Calculated properties

crystal, space group, method, result
NiRhAs, P4/nmm, r2SCAN meta-GGA, net moment 0.00 μB/atom
"BN: monolayer hexagonal BN with 1 Al and 4 C added, and 1 B removed, structure 4dc1a7", -, r2SCAN meta-GGA, energy from the start -7.90 eV